Computed values

[r²SCAN+DMFT at 600 K with a fixed double counting, paramagnetic] FeMnSi2 in P21, no. 4, double counting: fixed, bands: r2scan, kelvin: 600: PM-state E_gap (DMFT) = 0.0 eV, largest PM-state long-lived site magnetic moment along one axis calculated with DMFT = 0.49 μB, largest single-axis instantaneous local moment from dynamical mean-field theory = 1.85 μB
[PBEsol+DMFT at 600 K, paramagnetic] K5Mo4Nb4O24Sr3 in C2, no. 5, double counting: following, bands: pbesol, kelvin: 600: PM-state E_gap (DMFT) = 0.0 eV, DFT+DMFT mass enhancement factor = 1.60, coefficient of the T-linear electronic heat capacity per formula unit in DMFT = 75.1 mJ/(mol K²), largest PM-state long-lived site magnetic moment along one axis calculated with DMFT = 0.69 μB, largest single-axis instantaneous local moment from dynamical mean-field theory = 1.78 μB
[PBEsol+DMFT at 600 K with a fixed double counting, paramagnetic] BMn3 in I-4, no. 82, double counting: fixed, bands: pbesol, kelvin: 600: PM-state E_gap (DMFT) = 0.0 eV, DFT+DMFT mass enhancement factor = 2.18, coefficient of the T-linear electronic heat capacity per formula unit in DMFT = 24.0 mJ/(mol K²), local magnetic moment at long times in dynamical mean-field theory = 0.99 μB, largest single-axis instantaneous local moment from dynamical mean-field theory = 2.30 μB
[r²SCAN+DMFT at 600 K with a fixed double counting, paramagnetic] Fe7IrNb8Sb8 in F-43m, no. 216, double counting: fixed, bands: r2scan, kelvin: 600: PM-state E_gap (DMFT) = 0.0 eV, DFT+DMFT mass enhancement factor = 1.11, largest PM-state long-lived site magnetic moment along one axis calculated with DMFT = 0.09 μB
[PBEsol+DMFT at 600 K with a fixed double counting, paramagnetic] B15CFe8 in P1, no. 1, double counting: fixed, bands: pbesol, kelvin: 600: PM-state E_gap (DMFT) = 0.0 eV, DFT+DMFT mass enhancement factor = 1.30, coefficient of the T-linear electronic heat capacity per formula unit in DMFT = 24.2 mJ/(mol K²), largest PM-state long-lived site magnetic moment along one axis calculated with DMFT = 0.25 μB, largest single-axis instantaneous local moment from dynamical mean-field theory = 1.68 μB
[PBEsol+DMFT at 600 K with a fixed double counting, paramagnetic] Nb5Fe3 in Im-3m, double counting: fixed, bands: pbesol, kelvin: 600: PM-state E_gap (DMFT) = 0.0 eV, DFT+DMFT mass enhancement factor = 2.07, coefficient of the T-linear electronic heat capacity per formula unit in DMFT = 43.3 mJ/(mol K²), largest PM-state long-lived site magnetic moment along one axis calculated with DMFT = 0.81 μB, largest single-axis instantaneous local moment from dynamical mean-field theory = 1.92 μB
[PBEsol+DMFT at 600 K with a fixed double counting, paramagnetic] Ti5Co2CuC5 in P4/mmm, double counting: fixed, bands: pbesol, kelvin: 600: PM-state E_gap (DMFT) = 0.0 eV, DFT+DMFT mass enhancement factor = 2.29, coefficient of the T-linear electronic heat capacity per formula unit in DMFT = 45.5 mJ/(mol K²), largest PM-state long-lived site magnetic moment along one axis calculated with DMFT = 0.92 μB, largest single-axis instantaneous local moment from dynamical mean-field theory = 1.61 μB
[r²SCAN+DMFT at 600 K with a fixed double counting, paramagnetic] AlCo2Fe6 in P-3m1, no. 164, double counting: fixed, bands: r2scan, kelvin: 600: PM-state E_gap (DMFT) = 0.0 eV, largest PM-state long-lived site magnetic moment along one axis calculated with DMFT = 2.28 μB, largest single-axis instantaneous local moment from dynamical mean-field theory = 2.59 μB
[r²SCAN+DMFT at 600 K with a fixed double counting, paramagnetic] manganese arsenide in P63/mmc, no. 194, double counting: fixed, kelvin: 600: PM-state E_gap (DMFT) = 0.0 eV, largest PM-state long-lived site magnetic moment along one axis calculated with DMFT = 3.47 μB, largest single-axis instantaneous local moment from dynamical mean-field theory = 3.66 μB
[PBEsol+DMFT at 600 K with a fixed double counting, paramagnetic] N4NiTi3 in P21/m, no. 11, double counting: fixed, bands: pbesol, kelvin: 600: PM-state E_gap (DMFT) = 0.0 eV, DFT+DMFT mass enhancement factor = 2.53, coefficient of the T-linear electronic heat capacity per formula unit in DMFT = 42.1 mJ/(mol K²), largest PM-state long-lived site magnetic moment along one axis calculated with DMFT = 0.57 μB, largest single-axis instantaneous local moment from dynamical mean-field theory = 1.41 μB
[r²SCAN+DMFT at 600 K with a fixed double counting, paramagnetic] Co2GaTi in I4/mmm, no. 139, double counting: fixed, bands: r2scan, kelvin: 600: PM-state E_gap (DMFT) = 0.0 eV, largest PM-state long-lived site magnetic moment along one axis calculated with DMFT = 0.40 μB
[r²SCAN+DMFT at 600 K with a fixed double counting, paramagnetic] LuFe4P2 in P42/mnm, double counting: fixed, bands: r2scan, kelvin: 600: PM-state E_gap (DMFT) = 0.0 eV, largest PM-state long-lived site magnetic moment along one axis calculated with DMFT = 0.71 μB, largest single-axis instantaneous local moment from dynamical mean-field theory = 1.91 μB
[r²SCAN+DMFT at 600 K, paramagnetic] Sr8ScHfV6O24 in Pm-3m, double counting: following, bands: r2scan, kelvin: 600: PM-state E_gap (DMFT) = 0.0 eV, largest PM-state long-lived site magnetic moment along one axis calculated with DMFT = 0.89 μB, largest single-axis instantaneous local moment from dynamical mean-field theory = 1.62 μB
[r²SCAN+DMFT at 600 K with a fixed double counting, paramagnetic] Mn6NbV2 in Fmmm, no. 69, double counting: fixed, bands: r2scan, kelvin: 600: PM-state E_gap (DMFT) = 0.0 eV, largest PM-state long-lived site magnetic moment along one axis calculated with DMFT = 1.22 μB, largest single-axis instantaneous local moment from dynamical mean-field theory = 2.37 μB
[PBEsol+DMFT at 600 K with a fixed double counting, paramagnetic] As4CoLa2 in Pm, no. 6, double counting: fixed, kelvin: 600: PM-state E_gap (DMFT) = 0.0 eV, DFT+DMFT mass enhancement factor = 1.40, coefficient of the T-linear electronic heat capacity per formula unit in DMFT = 20.1 mJ/(mol K²), largest PM-state long-lived site magnetic moment along one axis calculated with DMFT = 0.50 μB, largest single-axis instantaneous local moment from dynamical mean-field theory = 1.50 μB
[r²SCAN+DMFT at 600 K, paramagnetic] Gd2Nb2O7 in Fd-3m, no. 227, double counting: following, bands: r2scan, kelvin: 600: PM-state E_gap (DMFT) = 0.0 eV, largest PM-state long-lived site magnetic moment along one axis calculated with DMFT = 0.40 μB, largest single-axis instantaneous local moment from dynamical mean-field theory = 1.43 μB